{"compound": "TlAg2Zn2(AsO4)3", "space_group": "I41/acd", "method": "r2SCAN", "formation energy [eV/atom]": -1.18}
{"compound": "Mn4GeSb", "space_group": "P4mm", "method": "r2SCAN", "bulk modulus [GPa]": 64}
{"compound": "HfAgAsO", "space_group": "P4/nmm", "method": "r2SCAN", "volume [Å³/atom]": 15.7}
{"compound": "CsZr9Se12", "space_group": "P-62m", "method": "r2SCAN", "volume [Å³/atom]": 26.4}
{"compound": "(100) Cs2PtTe3 surface", "space_group": "P21/m", "method": "r²SCAN+rVV10", "semilocal ionisation energy [eV]": 3.40, "semilocal electron affinity [eV]": 2.41}
{"compound": "Mn2O3(SeO4)", "space_group": "P-3", "method": "r²SCAN+U+rVV10", "remark": "the magnetic order is undecided", "magnetic moment [μB/atom]": 0.60}
{"compound": "TiVB3", "space_group": "Cmcm", "method": "PBEsol", "volume [Å³/atom]": 8.6}
{"compound": "La12Ce4OTe31", "space_group": "Cm", "method": "r2SCAN", "remark": "the magnetic order is undecided", "largest atomic moment [μB]": 1.05, "magnetisation [T]": 0.00}
{"compound": "Ta2C3", "space_group": "I-43d", "method": "r2SCAN", "formation energy [eV/atom]": 0.17}
{"compound": "CsSiAsTe", "space_group": "P-43m", "method": "HSE06", "calculated band gap [eV]": 2.44}
{"compound": "(114) Fe7Al surface", "space_group": "I4/mmm", "method": "r2SCAN", "work function [eV]": 4.78}
{"compound": "(0001) NaTi2TaN4 surface", "space_group": "R3m", "method": "r2SCAN", "surface energy [J/m2]": 1.09}
{"compound": "HfPbB", "space_group": "P-3m1", "method": "r2SCAN", "volume [Å³/atom]": 18.3}
{"compound": "Gd3NSe3", "space_group": "Pnma", "method": "r²SCAN+rVV10", "shear modulus [GPa]": 34, "Young's modulus [GPa]": 87}
{"compound": "(As2H4)(H2S)6(As4S4)4", "space_group": "P-1", "system": "v_As^{0}, As-rich", "method": "r²SCAN+rVV10", "formation energy [eV]": 0.79}
{"compound": "wolframite-type ScTaO4", "system": "Zr_Sc", "method": "the study of a defect in HSE06 (with r²SCAN's lattice and size correction)", "dopant donor level below the conduction-band bottom, by HSE06 [eV]": 0.51, "defect's acceptor level by HSE06, above the valence-band top [eV]": 5.52, "defect's deepest level by HSE06, from the nearer band edge [eV]": 0.51}